Computed values

1. stepped 4H-SiC(0001) surface with bilayer steps, H-terminated except at the reaction site, reaction C2H4(g) → C2H4* (addition to dangling bonds; one C atom bonds to each site) at two neighbouring atoms of a step's edge (bare C and bare C), 2.62 nm² supercell: transition-state theory on HSE06-D3(BJ)//r2SCAN+rVV10 (remark: r2SCAN+rVV10 missed its lab check on barriers; a spin crossing wasn't calculated; a structure isn't fully relaxed; its electronic state is in doubt) log rate (base 10, s⁻¹ per free site) with the gas at 1 Torr as the initial state, at 1100 °C 2.2, log rate (base 10, s⁻¹ per free site) with the gas at 1 Torr as the initial state, at 1350 °C 2.4, log rate (base 10, s⁻¹ per free site) with the gas at 1 Torr as the initial state, at 1600 °C 2.5
2. AlI* → Al* + I* on Al-terminated Al3Ti(110): RPBE//rev-vdW-DF2 reaction barrier measured from the adsorbed reactant 0.57 eV, apparent activation energy relative to the gas-phase reactant -1.28 eV
3. reaction Co(Me-amd)2* → Co(CH3NC(CH3)NCH2)(Me-amd)* + H* on Co(0001), Me-amd: N,N'-dimethylacetamidinate: r2SCAN+rVV10//rev-vdW-DF2 (remark: this method puts whole depositions too far uphill; its magnetic state may differ from rev-vdW-DF2's; may be bound too weakly, as this method favours another spin) Δ_rE for separately adsorbed species 0.13 eV
4. a free-standing (111) film of 5 cation layers cut from cubic (Fm-3m) ZrO2, with 4 H2O taken up on each face per 45 Å² cell: LDA on r2SCAN+rVV10 geometries (remark: the same calculation in r2SCAN+rVV10 missed its lab check; the film left that phase as it relaxed, and what it became depends on the search; the bare film was held to its symmetry) adsorption energy per H2O relative to the bare film (negative if favorable) -1.445 eV
5. MgF2(110), reaction Mg* + 2 F* + HCl(g) → Mg vacancy + MgFCl(g) + HF(g) at a top Mg atom (originally bonded to 5 F), 1.58 nm² cell: ωB97M-V//r2SCAN+rVV10 (remark: r2SCAN+rVV10 missed its lab check on which materials etch) overall reaction energy per atom removed 5.74 eV
6. HCN adsorbate on Ru(10-11): rev-vdW-DF2 (remark: this method missed its lab check on binding energies) harmonic free energy of adsorption at 10 Pa and 200 °C -1.21 eV, harmonic free energy of adsorption at 10 Pa and 300 °C -0.95 eV, harmonic free energy of adsorption at 10 Pa and 400 °C -0.70 eV
7. non-crystalline Ga2O3, O atom (bonded to 3 Ga; 2.27 Å from the defect) at interstitial H (charge -1; as H on metal; nearest metals Ga at 1.6 Å, Ga at 2.3 Å, Ga at 2.6 Å, Ga at 2.7 Å and Ga at 3.1 Å): HSE06 on r2SCAN geometries (remark: such values missed their lab check; a learned potential made the glass; usually not the lowest form at this charge; includes a lasting rearrangement of the glass) ¹⁷O quadrupole coupling constant (C_Q) 6.03 MHz
8. H2_ad → 2 H_ad on Rh(111) with a preadsorbed O layer of 7.9 atoms nm⁻², supercell area of 1.01 nm²: r2SCAN+rVV10//rev-vdW-DF2 (remark: the same calculation in rev-vdW-DF2 missed its lab check on clean surfaces' barriers; the layer rearranges into a higher form than its reference, and a lower one may exist; the search may have missed a lower arrangement of the layer; getting through the layer probably has a higher barrier; the slab's lower magnetic state isn't used) reaction barrier measured from the adsorbed reactant 0.03 eV, E_a,rev (from separately adsorbed products) 0.58 eV, apparent activation energy relative to the gas-phase reactant -0.05 eV
9. amorphous HfO2 with 6.7 OH/nm², reaction O-H* + HfCp(NMe2)3 → O-Hf(C5H5)(NMe2)2* + HNMe2 (HfCp(NMe2)3 = (cyclopentadienyl)tris(dimethylamido)hafnium) at a full inhibitor layer of bis(dimethylamino)dimethylsilane (bound by SiMe2(NMe2)2 + H* → SiC4H12N* + C2H7N; 1.7 per nm²), 10 Pa gas pressure, 1.19 nm² cell: transition-state theory on optB88-vdW//r2SCAN+rVV10 (remark: not checked against measurements; a product has no bond to the surface, and might desorb; a surface atom is drawn up, over an unknown barrier; one patch of a glass that a learned potential made; with estimated vibrations) log10 of the backward rate constant (s⁻¹) at 250 °C 3.0
10. orthorhombic copper germanium selenide, r²SCAN geometry, a < c < b setting: LAK (remark: its Fermi surface is small, so slight doping could change this greatly; it has a gap, or nearly one, in some functional, so may be no metal) ballistic-limit conductance per cross-sectional area, current crossing the (001) plane 0.0351 ×10¹⁵ S/m², ballistic-limit conductance per cross-sectional area, current crossing the (100) plane 0.0641 ×10¹⁵ S/m², ballistic-limit conductance per cross-sectional area, current crossing the (010) plane 0.0217 ×10¹⁵ S/m², ballistic-limit conductance per cross-sectional area, current crossing the (110) plane 0.0615 ×10¹⁵ S/m², ballistic-limit conductance per cross-sectional area, current crossing the (101) plane 0.0567 ×10¹⁵ S/m², ballistic-limit conductance per cross-sectional area, current crossing the (011) plane 0.0338 ×10¹⁵ S/m²
11. am-Al2O3 with a surface F concentration of 7.2 at./nm², C atom (bonded to 3 H and N; one of 2 alike) of intact adsorbed HNMe2, surface coverage 0.90 nm⁻²: r2SCAN+rVV10 (remark: one small patch, and a learned potential made the glass; the surface is metastable, as it has a lower form) d_C-H 1.09 angstrom, d_C-N 1.49 angstrom, vertical offset Δz from the highest non-H atom of the pre-adsorption surface 0.7 angstrom
12. beta-trisilicon tetranitride (P63/m, No. 176), silicon-site yttrium, charge 0, spin 1/2, about Cs symmetry, nucleus: N with 3 Si at 1.75 to 1.78 Å, 2.84 Å from the atom with the most spin, mean of 2 alike: r2SCAN on HSE06 geometries (remark: in a test radical the isotropic part was over 25% off the all-electron value) ¹⁴N Fermi contact hyperfine constant 9.16 MHz, ¹⁴N dipolar HFCC A_dip (A∥ = A_iso + 2A_dip) 5.61 MHz
13. gaseous Ga(CH2tBu)Cl2, name: dichloro(neopentyl)gallium: ωB97M-V without VV10//ωB97X-D3(BJ) (remark: not checked against measurements) mean static electronic polarisability 17.6 Å³
14. amorphous SiO2 with 4.1 OH per nm², C atom (in C2H6HfO2; bonded to 3 H and O; 3.2 Å above the adsorbate-free surface's top heavy atom) of the adsorbed product of the step O-H* + O-Hf(OMe)3* → (O)2Hf(OMe)2* + MeOH (earlier: Hf(OMe)4 monomer binds at O-H and loses OMe as MeOH), coverage 0.69 per nm²: PBEsol ΔSCF on r2SCAN+rVV10 geometries (remark: its lab check passed, but had no case like this; one small patch, and a learned potential made the glass; the surface is metastable, as it has a lower form; the product may have lower forms) C 1s XPS binding energy referred to the vacuum level of the surface before adsorption and calibrated to a single measured peak 292.26 eV
15. bare Cu(111) slab, reaction [C4H9S]* + Hf(OiPr)4 → OiPr* + [C4H9S]Hf(OiPr)3 (Hf(OiPr)4 = tetraisopropoxohafnium) at a full inhibitor layer of butanethiol (bound by BuSH → C4H9S* + ½ H2; 6.1 per nm²), less one molecule per cell,, surface cell area 1.48 nm²: optB88-vdW//r2SCAN+rVV10 (remark: not checked against measurements; a higher saddle may lie on the way; a surface atom is drawn up, over an unknown barrier; an inhibitor lifts off the surface, over an unknown barrier; from a constrained structure, not a true saddle; the true top may be higher) apparent activation energy relative to the separated reactants 1.36 eV, activation barrier relative to the adsorbed state 2.62 eV
16. non-crystalline InGaZnO4, H atom (neighbours In at 1.83 Å (which has 5 O), In at 2.15 Å (5 O); nearest O at 2.47 and 2.55 Å) at an O vacancy holding one H (charge -1; as H on metal; the missing O was bonded to 3 In and 1 Zn; nearest metals Zn at 1.7 Å, In at 2.0 Å, In at 2.3 Å, In at 2.3 Å and Zn at 3.0 Å): HSE06 on r2SCAN geometries (remark: such values missed their lab check, which had only other elements; a learned potential made the glass; it may ionize in a larger cell; metals trap two of the electrons, and in HSE06 such forms are almost never as stable as charge +1) nuclear quadrupole coupling constant C_Q of ²H 0.056 MHz, quadrupolar asymmetry 0.23
17. solid Ta(iPr-famd)(NMe2)3(N3), molecular crystal structure, sp. gr. P212121, primitive cell containing 4 f.u.: rev-vdW-DF2 density 1.647 g/cm3, shortest lattice parameter 6.998 angstrom, length of the second-longest crystallographic axis 16.593 angstrom, largest unit cell dimension 16.751 angstrom
18. gaseous Ir(C5Me5)(C2H4)2, name: bis(ethylene)(pentamethylcyclopentadienyl)iridium: binary-encounter-Bethe (BEB) theory on Hartree-Fock orbitals with an ωB97M-V threshold (remark: not checked against measurements; Hartree-Fock's electronic state may differ from DFT's) electron-impact ionisation rate coefficient for Maxwellian electrons at kT = 2 eV 1.8e-15 m³/s, electron-impact ionisation rate coefficient for Maxwellian electrons at kT = 3 eV 1.1e-14 m³/s, electron-impact ionisation rate coefficient for Maxwellian electrons at kT = 5 eV 5.9e-14 m³/s, electron-impact ionisation rate coefficient for Maxwellian electrons at kT = 10 eV 2.8e-13 m³/s
19. amorphous porous organosilicate (SiCOH) with a 2:3 molar ratio of methyl groups to silicon (Si27C18O45H54 structural model), reaction Si-CH3 + H2O → Si-OH + CH4 of one molecule with one Si-CH3 bond, one typical bond, r = 1.84 Å, θ(Si–C–X) = 110°/111°/111°, nearest neighbors of attacked Si: 3 O and 1 C, of leaving C: 3 H and 1 Si: rev-vdW-DF2 on r2SCAN+rVV10 geometries (remark: not checked against measurements; the glass is a bond-switching model) encounter complex energy relative to the infinitely separated molecule and glass -0.44 eV
20. bond scission of adsorbed BH2F that gives BH2* and F* on molybdenum (321): r2SCAN+rVV10//rev-vdW-DF2 (remark: the same calculation in rev-vdW-DF2 missed its lab check) reaction barrier measured from the adsorbed reactant 0.23 eV, apparent activation energy relative to the gas-phase reactant -2.00 eV
21. gaseous PClBr2⁺, doublet, cation of: dibromochlorophosphine: ωB97X-D3(BJ) Hirshfeld charge on P 0.38 e, Hirshfeld charge on Cl 0.16 e, Hirshfeld atomic charge of each Br 0.23 e, net Hirshfeld spin population at the P site 0.50, net Hirshfeld spin population at the Cl site 0.14, Hirshfeld spin population on each Br atom 0.18
22. palladium monosilicide (PdSi) (Pnma, No. 62), no deviation from stoichiometry: r2SCAN + transition-state theory with r2SCAN vibrations (remark: this method missed its lab check on diffusion in compounds; a lower path may exist) E_a of Si net-transport diffusivity (not tracer) at 300 °C, ∥ c 1.92 eV, log₁₀ of the c-axis Si diffusivity for net mass transport (not the tracer diffusivity) in cm²/s at 100 °C -27.1, log₁₀ of the c-axis Si diffusivity for net mass transport (not the tracer diffusivity) in cm²/s at 300 °C -18.1, log₁₀ of the c-axis Si diffusivity for net mass transport (not the tracer diffusivity) in cm²/s at 400 °C -15.5, pre-exponential factor of the net-transport (non-tracer) diffusion coefficient of Si along the c axis 0.06 cm²/s, ΔV* for Si diffusion ∥ c (net transport, not tracer) 0.91 atomic volumes
23. gaseous SiF2Cl2⁻, doublet, anion of: dichlorodifluorosilane: ωB97X-D3(BJ) zero-point energy 0.213 eV, lowest harmonic vibrational wavenumber 125 cm-1, largest harmonic wavenumber 841 cm-1
24. 1,3-CHD/Ir(211), 1.82 nm² cell, chd: 1,3-cyclohexadiene: r2SCAN+rVV10//rev-vdW-DF2 (remark: not checked against measurements) mean adsorption energy per adsorbate at 3.8 per nm² (negative values mean binding) -2.05 eV